Computed values

According to CAM-B3LYP, CO2 in P42/mnm (at 2 GPa) has a calculated lowest direct band-gap energy E_dir of 12.20 eV.
According to HSE06+D3, C8H9FN2O3 in No. 2 has a calculated lowest direct band-gap energy E_dir of 4.274 eV.